Calculated properties

| Crystal | Symmetry | Theory | Volume [Å³ per atom] |
|---|---|---|---|
| HfCO4 | P1 | r2SCAN+rVV10 | 12.9 |
| Co3AuO6 | P-1, #2 | r2SCAN+U | 9.9 |